First-principles data

Al$_{2}$TaBiO$_{8}$ [P2] | DFT (PBEsol) | energy of formation: -2.4 eV per atom
MoCrNi$_{2}$ [P4/mmm], +2.4% biaxial strain parallel to (001) | LAK (remark: doubtful) | theoretical band gap: 0.0 eV
Zn2SSe [P-4m2], +1% biaxial strain in the (001) plane | GLLB-SC | mean electron mass: 0.15 electron masses
BaSrHfTiO$_{6}$ [P4/nmm], -2.25% biaxial strain parallel to (001) | DFT (PBEsol) | strain normal to the (001) plane: 1.274 %